Computed values

Formula, Symmetry, Theory, Plasma frequency [eV], Rms Fermi velocity [×10⁵ m/s], Resistivity times mean free path [×10⁻¹⁶ Ω m²], Lowest plasma frequency [eV], Highest plasma frequency [eV], Resistivity times mean free path along best axis [×10⁻¹⁶ Ω m²]
LaY4Al2, R-3m, DFT (r2SCAN), 2.17, 2.59, 29.0, 1.90, 2.29, 26.2
In4Pd2CeNa, #38, DFT (r2SCAN), 3.55, 5.33, 22.2, 3.32, 3.77, 19.2